When gaseous ScEt2(OH)⁺ (doublet, cation of: diethyl(hydroxo)scandium) is calculated with ωB97X-D3(BJ), the Hirshfeld partial charge on scandium is 0.74 e, the least positive Hirshfeld charge on one ethyl ligand is 0.03 e, the most positive Hirshfeld charge on one ethyl ligand is 0.43 e, the OH group charge (Hirshfeld) is -0.19 e, the Hirshfeld spin density on Sc is 0.12 and the lowest Hirshfeld spin population on one ethyl ligand is 0.01.
When gaseous Sc(allyl)3⁻ (doublet, anion of: tris(allyl)scandium) is calculated with ωB97X-D3(BJ), the Hirshfeld partial charge on scandium is 0.30 e, the least positive Hirshfeld charge on one allyl ligand is -0.48 e, the most positive Hirshfeld charge on one allyl ligand is -0.39 e, the Hirshfeld spin density on Sc is 0.48, the lowest Hirshfeld spin population on one allyl ligand is 0.08 and the highest Hirshfeld spin population on one allyl ligand is 0.26.
We ran ωB97X-D3(BJ) on gaseous ScCl2(OSiMe3) (name: dichloro(trimethylsiloxo)scandium) and found that its Hirshfeld partial charge on scandium is 0.75 e, its Hirshfeld partial charge on each chlorine atom is -0.27 e and its Hirshfeld charge on the trimethylsiloxo ligand is -0.20 e.